low-density a-InGaZnO4 model with ρ = 4.75 g·cm⁻³, O atom (bonded to 1 In and 2 Zn at 1.86 to 2.05 Å), defect-free quenched configuration #1 / r2SCAN with semicore states (remark: such values missed their lab check; a learned potential made the glass) / ¹⁷O quadrupole coupling C_Q (eQV_zz/h): 4.20 MHz
H-terminated Si(100)-(2×1) (one H per dimer atom), band of the antisymmetric Hf-Cl stretch of Cl bonded to Hf (2 modes per cell) at the reacting site after the step Si-H* + HfCl4 → Si-HfCl3* + HCl, 1.2 nm² per periodic cell / PBEsol (remark: the product may have lower forms) / harmonic vibrational frequency (intensity-weighted average): 393 1/cm
pre-reaction complex for the gas-phase reaction MoOF4 + HOSiH2OSiH2OH → Mo(OSiH2OSiH2OH)(OH)F4, singlet; path: proton relay through the neighboring OH; second reactant: a molecular model of a pair of neighbouring silanols; surface modeled: silica / PW6B95-D3(BJ)//ωB97X-D3(BJ) (remark: not checked against measurements) / enthalpy at 298 K with respect to the infinitely separated reactants: -77.1 kJ mol⁻¹
Si-doped polar orthorhombic (Pca2_1) Hf0.5Zr0.5O2 with Si on 3.12% of the cation sites and uncompensated vacancies on 3.12% of the O sites, 0 GPa, Zr16Hf15SiO62 quasirandom supercell, single configuration / LDA (remark: not checked against measurements) / a lattice parameter: 5.195 angstrom / cell parameter b: 4.975 angstrom / unit-cell edge c: 5.016 angstrom
gaseous Ge(OAc), name: (acetato)germanium / ωB97M-V//ωB97X-D3(BJ) (remark: not checked against measurements) / AIE: 6.68 eV
C_i near the SiO2/4H-SiC interface on the polar c-plane faces, 0.5 Å deep in the 4H-SiC from interface 1, Si face (0001) in contact with SiO2, bonds to 2 C + 1 Si in charge state +2, to 1 C + 3 Si in charge state -2 / HSE06 (remark: one site in one model) / net magnetic moment (spin only) in charge state +1: 1 μ_B / closest-neighbor bond length of the C atom, to another C, charge state +1: 1.526 angstrom / intrinsic atomic orbital (IAO) partial charge of C in charge state +1: -0.34 e / maximum Hirshfeld spin moment on a single atom (C), charge state +1: 0.52 μ_B
isolated neutral Rh–I diatomic system, putative electronic ground state / scalar-relativistic r2SCAN / E_HOMO at R = 0.8 Å: -5.35 eV / E_HOMO at R = 0.9 Å: -5.17 eV / E_HOMO at R = 1 Å: -5.56 eV / E_HOMO at R = 1.1 Å: -5.79 eV / E_HOMO at R = 1.2 Å: -5.22 eV / E_HOMO at R = 1.3 Å: -4.80 eV
the aqueous cleavage of the Ga-N bond of [Ga(OH)3-NH2]⁻ (a cluster model of GaN in an alkali) by acid hydrolysis with H3O⁺, 3 further explicit waters, etchant at 1 mol/L, hydrolysis / LC-ωPBE-D3(BJ)/SMD//B3LYP-D4 (remark: this method missed its lab check; includes the metal's uptake of water; the metal may hold too few waters) / ΔG(separated reactants → reactant complex) at 25 °C: -96.5 kJ mol⁻¹ / free energy barrier to Ga–N bond breaking measured from the isolated reactants at 25 °C: -53.3 kJ mol⁻¹ / G_rel of the product complex (25 °C, reference: infinitely separated reactants): -91.7 kJ mol⁻¹
isolated slab with 7 metal-atom layers built from bulk ferroelectric Pca21 Hf0.5Zr0.5O2 in the (011) orientation, bare faces, alternately stacked Hf and Zr planes, polar direction parallel to c / r2SCAN+rVV10 (remark: not checked against measurements; it may have no barrier to the lower form; only metastable) / effective CN in cation plane 1, counted from the surface toward which the polarization points: 5.3 / effective CN in cation plane 2, counted from the surface toward which the polarization points: 6.7 / effective CN in cation plane 3, counted from the surface toward which the polarization points: 6.2 / effective CN in cation plane 4, counted from the surface toward which the polarization points: 6.4 / effective CN in cation plane 5, counted from the surface toward which the polarization points: 6.5 / effective CN in cation plane 6, counted from the surface toward which the polarization points: 6.4
tetragonal PbTiO3 (P4mm), Ru on Ti's site / r2SCAN / net atomic charge of Ru from Bader analysis, defect charge state +2: 2.23 e / net atomic charge of Ru from Bader analysis, defect charge state +1: 2.11 e / net atomic charge of Ru from Bader analysis, defect charge state 0: 1.87 e / net atomic charge of Ru from Bader analysis, defect charge state -1: 1.62 e / net atomic charge of Ru from Bader analysis, defect charge state -2: 1.35 e
amorphous In-Ga-Zn oxide (In:Ga:Zn = 2:2:1), Ga atom (bonded to 5 O at 1.82 to 2.23 Å), defect-free, quenched sample 7 / r2SCAN with semicore states (remark: such values missed their lab check; a learned potential made the glass) / ⁷¹Ga quadrupole coupling C_Q (eQV_zz/h): -30.9 MHz
gaseous Sr(C5Me5)2⁻, doublet, anion of: bis(pentamethylcyclopentadienyl)strontium / ωB97X-D3(BJ) (remark: more diffuse functions might bind the anion more) / zero point energy (ZPE): 12.065 eV
reaction O2* → 2 O* on Ni-terminated δ-Ni2Si(100) (axes b < a < c) / rev-vdW-DF2 (remark: this method missed its lab check; it probably has a faster way to split) / forward barrier Ea,fwd, referenced to the adsorbed reactant: 0.11 eV / transition-state energy relative to the gas-phase reactant: -1.68 eV
Rh(111) (clean surface), surface Rh atom (bonded to 9 Rh, and to C of the adsorbate; 0.1 Å above the adsorbate-free surface's top heavy atom; one of 2 alike) beside intact adsorbed CH2, areal coverage of 1.01 per square nanometer / RPBE ΔSCF on r2SCAN+rVV10 geometries (remark: at best metastable, as a reacted form is lower) / BE(Rh 3d5/2) relative to the Fermi edge with single-line experimental calibration: 307.06 eV / rhodium 3d5/2 core-electron binding energy shift (ΔCEBE) from the same level in the substrate: -0.16 eV
gas-phase dissociative ionization e⁻ + GeCl2(NCMe) → GeCl2⁺ + MeCN + 2 e⁻, NCMe: acetonitrile / CCSD(T)//ωB97X-D3(BJ) (remark: not checked against measurements) / thermodynamic threshold (T = 0 K): 10.61 eV
aqueous conversion of [TaO(C2H4NO2)(OH)2(H2O)] (octahedral, singlet, ligand bound by 1 amine N and 1 carboxyl O) to [Ta(C2H4NO2)(OH)4] (octahedral, singlet, ligand bound by 1 amine N and 1 carboxyl O), balanced by liquid water; ligand, in any protonation state: glycinate / ωB97M-V/SMD//B3LYP-D4 with 12 explicit outer waters and a learned potential's vibrations (remark: not checked against measurements; unsure by about 10 kJ/mol) / standard Gibbs free energy change at 25 °C: 14.0 kJ mol⁻¹
the aqueous cleavage of the Si-Cl bond of SiH3-Cl by OH⁻, 3 further explicit waters, etchant at 1 mol/L, direct path with no adduct / ωB97M-V/SMD//B3LYP-D4 (remark: this method missed its lab check; rough, as its top isn't a saddle) / maximum Gibbs energy rise from the reactants or any minimum to a later transition state at 25 °C: 33.0 kJ mol⁻¹ / log10 of the pseudo-first-order Eyring rate constant per bond in s⁻¹ at 25 °C and 1 mol/L etchant: 7.0
Ni-Al compound NiAl (Pm-3m, no. 221), S_i defect, ground-state site, S source gas: S2 / PBEsol on rescaled r2SCAN geometries (remark: not checked against measurements) / energy of solution ΔE_sol (ZPE not included): 2.96 eV / energy of dissolution (r2SCAN ZPVE included): 3.00 eV
reaction NH* + O* → OH* + N* on Al-terminated Al3Ti(110) / rev-vdW-DF2 (remark: this method missed its lab check; the top lies below the separated reactants or products) / energy barrier measured from the isolated adsorbed reactants: 1.07 eV
bare NiSi(010), in the setting Pnma, whose b is the shortest axis, surface Ni atom (bonded to 4 Si, and to S of the adsorbate; level with the adsorbate-free surface's top heavy atom) beside adsorbed atomic S, coverage 0.89 per nm² / RPBE ΔSCF on r2SCAN+rVV10 geometries (remark: its lab check passed, but had no case like this; the thin slab distorts; the surface is metastable, as it has a lower form; a bond of the surface opens) / nickel 2p3/2 core-electron binding energy shift (ΔCEBE) from the same level in the substrate: -0.71 eV
isolated neutral V–W diatomic system, lowest-energy state found, zero impact parameter, as a function of c.m. collision energy / scalar-relativistic Hartree-Fock (remark: not checked against measurements) / closest-approach distance at 300 eV: 0.840 angstrom / closest-approach distance at 1000 eV: 0.627 angstrom / closest-approach distance at 3000 eV: 0.450 angstrom
O-precovered Ru(0001) (0.25 ML, hcp sites, 2×2), surface Ru atom (bonded to O and 9 Ru, and to Cl of the adsorbate; 1.1 Å below the adsorbate-free surface's top heavy atom; one of 2 alike) beside reacted MoCl5 (split into Cl4Mo (on Ru) and Cl (on Ru)), areal coverage of 0.99 per square nanometer / r2SCAN ΔSCF on r2SCAN+rVV10 geometries (remark: its lab check passed, but had no case like this; other products may be lower) / BE(Ru 3d5/2) relative to the Fermi edge with single-line experimental calibration: 280.19 eV / ruthenium 3d5/2 core-electron binding energy shift (ΔCEBE) from the same level in the substrate: 0.19 eV / initial-state contribution to the Ru 3d5/2 core-level shift relative to the substrate peak: 0.24 eV / final-state term of ΔEB(Ru 3d5/2) relative to the substrate peak: -0.05 eV
dissociative (e,2e) reaction of gas-phase SbOCl3 leading to atomic Cl and rearranged SbOCl2⁺ / B2GP-PLYP-D3(BJ)//ωB97X-D3(BJ) (remark: not checked against measurements) / thermodynamic threshold (T = 0 K): 12.02 eV
rhombohedral YOF (R-3m), B on O's site / r2SCAN (remark: the spin is unsure; this charge state isn't settled) / local magnetic moment on the B atom in charge state +1, within its PAW sphere: 0.56 μ_B / local magnetic moment on the B atom in charge state -1, within its PAW sphere: 0.61 μ_B / local magnetic moment on the B atom in charge state -2, within its PAW sphere: 0.30 μ_B
N on O's site in amorphous In-Ga-Zn oxide (In:Ga:Zn = 3:2:1), at an O site originally bonded to Ga at 1.88 Å, Zn at 1.98 Å, In at 2.36 Å, In at 2.58 Å, Fermi level at the conduction band minimum, against ½N2 and ½O2 / r2SCAN (remark: a learned potential made the glass; not checked against measurements, and a related check on crystals missed; a single hole may be bound too weakly; one site in one model) / E_f (q = 0): 4.41 eV
Re-doped 2H-MoSe2 (P63/mmc, 12.5% of Mo sites substituted, 2.0×10²¹ cm⁻³), layered bulk, periodic dopants (q = 0), undoped r2SCAN+rVV10 cell, w/o SOC / TASK on r2SCAN+rVV10 geometries (remark: not checked against measurements) / number of conduction electrons per impurity atom: 1
Al(C2H5)2Cp adsorbed on Al-terminated θ-CuAl2(001) / detailed balance with unit sticking on r2SCAN+rVV10//rev-vdW-DF2 (remark: the same calculation in rev-vdW-DF2 missed its lab check on binding energies) / log10 of the desorption rate constant in s⁻¹ at 200 °C: 6.0 / log10 of the desorption rate constant in s⁻¹ at 300 °C: 8.5 / log10 of the desorption rate constant in s⁻¹ at 400 °C: 10.2
wurtzite-type Al0.75Sc0.25N substituted with beryllium on 18.8% of the cation sites and compensating nitrogen vacancies on 6.25% of the nitrogen sites, 0 GPa, Al27Sc12Be9N45 quasirandom supercell, single configuration / HSE06 (remark: the same calculation in r2SCAN+rVV10 missed its lab check) / ε∞ (E ⊥ c): 4.56 / high-frequency dielectric constant parallel to the c axis: 4.77
Ge-O bond breaking by HF(aq) in a cluster model of germanium (GeH(GeH3)2-OH), 3 extra explicit H2O, [etchant] = 1 M, associative pathway / ωB97M-V/C-PCM//B3LYP-D4 (remark: this method missed its lab check; no saddle was found, so a constrained structure stands in for it; in ωB97M-V/SMD it lies below a neighboring minimum, so is no barrier from that side) / ΔG_TS2 relative to the free reactants (Ge-O breaking, T = 25 °C): 19.7 kJ mol⁻¹
Si27C18O45H54 model of porous organosilicate glass (SiCOH) with two methyls for every three silicon atoms, reaction Si-CH3 + H2O → Si-OH + CH4 of one molecule with one Si-CH3 bond, representative scissile bond of 1.84 Å, attacked Si center bearing 3 O and 1 C, departing C bearing 3 H and 1 Si, angled 111°, 111° and 112° from that bond / transition-state theory on r2SCAN+rVV10 (remark: not checked against measurements; the glass is a bond-switching model; no tunnelling or back reaction) / lg A at 25 °C (prefactor A in s⁻¹, incl. ZPVE contribution): 14.0 / log10 of the rate constant in s⁻¹ from the pre-reaction complex at 400 °C: -2.8 / common logarithm of the rate per bond in s⁻¹ at sorption equilibrium with 1 bar of gas at 400 °C: -8.7 / lg A at 400 °C (prefactor A in s⁻¹, incl. ZPVE contribution): 12.8 / log10 of the rate constant in s⁻¹ from the pre-reaction complex at 900 °C: 3.5 / common logarithm of the rate per bond in s⁻¹ at sorption equilibrium with 1 bar of gas at 900 °C: -2.8
amorphous mixed oxide of indium, gallium and zinc in the atomic proportions 2:1:2, Zn atom (bonded to 4 O; 3.30 Å from the defect) at interstitial H (charge -1; as a hydroxyl; nearest metals Zn at 2.4 Å, In at 2.5 Å, Zn at 2.7 Å, Zn at 2.7 Å and In at 2.9 Å) / HSE06 on r2SCAN geometries (remark: such values missed their lab check; a learned potential made the glass; metals trap two of the electrons, and in HSE06 such forms are almost never as stable as charge +1; includes a lasting rearrangement of the glass) / ⁶⁷Zn quadrupole coupling C_Q (eQV_zz/h): 28.9 MHz
loss of one H atom from adsorbed AlH3Br to the Mo(110) surface, leaving AlH2Br* and H* / harmonic transition-state theory on r2SCAN+rVV10//rev-vdW-DF2 (remark: the same calculation in rev-vdW-DF2 missed its lab check on barriers; a bond is so stretched that an adsorbate may be little more than its pieces) / log10 kf(200 °C) in s⁻¹: 12.2 / log10 kf(300 °C) in s⁻¹: 12.3 / log10 kf(400 °C) in s⁻¹: 12.4